Crystal	Symmetry	System	Theory	Remark	Result	experiment
AlRuO4	P21/c	-	Boltzmann equation in r²SCAN	without scattering by spins	ratio of κL in the most conductive direction to that in the least conductive at 300 K (Boltzmann transport, r²SCAN) 1.36; lowest directional κL at 300 K (r2SCAN, phonon BTE) 23.36 W m⁻¹ K⁻¹; average κL (r2SCAN, 300 K) 26.3 W m⁻¹ K⁻¹	-
Sm2Ga2Te (samarium gallium telluride)	R-3m	(10-17) facet	r²SCAN+rVV10	-	surface energy σ 1.2 J m-2	-
CdAu2O4 (cadmium gold oxide)	I41/amd	-	r²SCAN+U	-	density 8.61 g/cm³; signed distance to the hull of all other phases (positive above) 156 meV/atom	-
Ga11Se16 (gallium selenide)	P-4m2	(0 0 1) facet	r²SCAN	-	WF 4.8 eV	-
intermetallic Sc3Al	P63/mmc	-	Meep, on r²SCAN	-	wire grid polarizer contrast ratio at 193 nm 19.0 dB; TM transmittance of the wire-grid polarizer at 193 nm 31 %	-
Co4Ga3Ge (cobalt gallium germanide)	Im-3m	-	r²SCAN	-	ΔEf -0.1 eV atom⁻¹	-
Mn2CrSbO6	R3	-	r²SCAN+U	-	shear modulus 60 GPa; Young's modulus 160 GPa	-
alpha-diiron trioxide	-	(0001) facet	r²SCAN+U	-	surface energy σ 1.4 J m-2	Fe2O3 (R-3c): mean surface energy = 1.35 J/m² (300 K)
YAuO3	Pbcm	-	HSE06	-	calculated Eg (direct) 3.77 eV; calculated E_gap with SO coupling 3.74 eV	-
Ga5As3Se3	Pmm2	(100) surface	r²SCAN+rVV10	-	surface energy σ 0.7 J m-2	-
BaAu2Cd3	C2/m	-	r²SCAN	-	average volume per atom 26 Å3/atom	-
Zn2GaO2N	Cmc21	(1 9 0) facet	r²SCAN	-	surface energy σ 1.4 J m-2	-